transition state for H diffusion into Si-terminated TaSi<sub>2</sub>(10-12), 9.8 atoms of H per nm² adsorbed (10 per cell), weakest-bound atom between its most favourable site at most 2.15 Å below the surface and its most favourable site 2.15–4.3 Å below, the others remaining on the surface | rev-vdW-DF2 (remark: the saddle leads to a state with another adatom moved) | magnitude of the largest host-atom displacement from all H in the simulation cell: 0.40 angstrom | elastic energy stored in the cell's host lattice by all its hydrogen atoms: 1.56 eV